First-principles data

* post-reaction complex of the ligand exchange WH2Cl3 + AlH3 → WH3Cl2 + AlH2Cl in the gas phase, spin-1/2 state: ωB97X-D3(BJ) (ωB97X-V for some structures) (remark: a structure keeps a stray imaginary mode) S_rel (298 K, 1 bar, separated reactants as zero) -156.5 J/(mol K)
* gaseous YCl2(OiPr), name: dichloro(isopropoxo)yttrium: binary-encounter-Bethe (BEB) theory on G0W0 levels//ωB97X-D3(BJ) (remark: not checked against measurements) 100 eV total electron ionisation (EI) cross-section 21.0 Å², 200 eV total electron ionisation (EI) cross-section 16.6 Å², 500 eV total electron ionisation (EI) cross-section 9.65 Å², 1000 eV total electron ionisation (EI) cross-section 5.83 Å²